* intermediate in the aqueous cleavage of the Si-C bond of Si(OH)3-CH2SiH3 (a cluster model of SiC or SiCO) by OH⁻, 6 further explicit waters, etchant at 1 mol/L, associative path; at this point: adduct: ωB97M-V/SMD//B3LYP-D4 Si-C Wiberg bond order (bond to the leaving group) 0.72, intrinsic atomic orbital charge on the central Si 1.76 e, intrinsic atomic orbital charge on the leaving C -1.11 e
* first transition state in the aqueous cleavage of the Si-C bond of Si(OH)3-CH2SiH3 (a cluster model of SiC or SiCO) by HF2⁻, 4 further explicit waters, etchant at 1 mol/L, associative path; at this point: Si-F forms: ωB97M-V/SMD//B3LYP-D4 Si-C Wiberg bond order (bond to the leaving group) 0.78, intrinsic atomic orbital charge on the central Si 1.81 e, intrinsic atomic orbital charge on the leaving C -1.12 e, Si-F Wiberg bond order (forming bond) 0.18
* first intermediate in the aqueous cleavage of the Si-C bond of Si(OH)3-C(SiH3)3 (a cluster model of SiC or SiCO) by HF2⁻, 3 further explicit waters, etchant at 1 mol/L, associative path; at this point: adduct: ωB97M-V/SMD//B3LYP-D4 Si-C Wiberg bond order (bond to the leaving group) 0.67, intrinsic atomic orbital charge on the central Si 1.82 e, intrinsic atomic orbital charge on the leaving C -1.45 e, Si-F Wiberg bond order (new bond) 0.45
* second transition state in the aqueous cleavage of the Si-C bond of Si(OH)F2-CH3 (a cluster model of a low-k organosilicate) by acid hydrolysis with H3O⁺, 3 further explicit waters, etchant at 1 mol/L, associative path; at this point: Si-C breaks and 3 H transfers: ωB97M-V/SMD//B3LYP-D4 Si-C Wiberg bond order (bond to the leaving group) 0.48, intrinsic atomic orbital charge on the central Si 1.95 e, intrinsic atomic orbital charge on the leaving C -0.90 e
* first transition state in the aqueous cleavage of the Si-C bond of Si(OH)3-CH2NH2 (a cluster model of a low-k film, as made or after a plasma) by water, 3 further explicit waters, in pure water, associative path; at this point: Si-O forms: ωB97M-V/SMD//B3LYP-D4 Si-C Wiberg bond order (bond to the leaving group) 0.72, intrinsic atomic orbital charge on the central Si 1.80 e, intrinsic atomic orbital charge on the leaving C -0.58 e, Si-O Wiberg bond order (forming bond) 0.21
* intermediate in the aqueous oxidation of the Si-C bond of Si(OH)3-CH2SiH3 (a cluster model of SiC or SiCO) by H2O2, 3 further explicit waters, etchant at 1 mol/L, multistep oxidation; at this point: adduct: ωB97M-V/SMD//B3LYP-D4 Si-C Wiberg bond order (bond to the leaving group) 0.73, intrinsic atomic orbital charge on the central Si 1.77 e, intrinsic atomic orbital charge on the leaving C -1.11 e
* second transition state in the aqueous cleavage of the Si-C bond of Si(OH)2-CH2 in the ring Si(OH)2CH2(SiH2CH2)2 (a cluster model of SiC or SiCO) by F⁻, 3 further explicit waters, etchant at 1 mol/L, associative path; at this point: Si-C breaks and H transfer: ωB97M-V/SMD//B3LYP-D4 Si-C Wiberg bond order (bond to the leaving group) 0.14, intrinsic atomic orbital charge on the central Si 1.84 e, intrinsic atomic orbital charge on the leaving C -1.23 e
* first transition state in the aqueous cleavage of the Si-C bond of SiF3-CH(SiH3)2 (a cluster model of SiC or SiCO) by acid hydrolysis with H3O⁺, 3 further explicit waters, etchant at 1 mol/L, associative path; at this point: Si-O forms and 2 H transfers: ωB97M-V/SMD//B3LYP-D4 Si-C Wiberg bond order (bond to the leaving group) 0.75, intrinsic atomic orbital charge on the central Si 1.92 e, intrinsic atomic orbital charge on the leaving C -1.30 e, Si-O Wiberg bond order (forming bond) 0.41